Simulation summary

## unsupported (011) nanosheet comprising 8 cationic layers of orthorhombic Pca21-HfO2, polar axis c, with 1 NH3 taken up on each face per 37 Å² cell
r²SCAN+rVV10 results
remark: not checked against measurements; includes the effect of the field from its faces' net charge; it may have no barrier to the lower form; only metastable
excess stress per face along the cell's 5.22 Å edge (positive if tensile): -1.43 N/m
excess stress per face perpendicular to the cell's 5.22 Å edge (positive if tensile): 0.45 N/m
magnitude of the shear excess stress per face along the cell's 5.22 Å edge: 0.10 N/m